formula, symmetry, functional, result
Mg8RuGa2, C2/m, r²SCAN, EFG tensor eigenvalue V_zz for Ru -3.37 ×10²¹ V/m²; asymmetry parameter η of the Ru EFG tensor 0.77; Ru quadrupolar coupling constant C_Q (absolute value) 37.5 MHz; highest nuclear quadrupole resonance frequency of ruthenium 10.3 MHz; EFG tensor eigenvalue V_zz for Ga 5.13 ×10²¹ V/m²; asymmetry parameter η of the Ga EFG tensor 0.57
NbNiGa, P63/mmc, r²SCAN, EFG tensor eigenvalue V_zz for Nb -13.6 ×10²¹ V/m²; asymmetry parameter η of the Nb EFG tensor 0.00; Nb quadrupolar coupling constant C_Q (absolute value) 105 MHz; highest nuclear quadrupole resonance frequency of niobium 17.5 MHz; EFG tensor eigenvalue V_zz for Ni 0.72 ×10²¹ V/m²; asymmetry parameter η of the Ni EFG tensor 0.00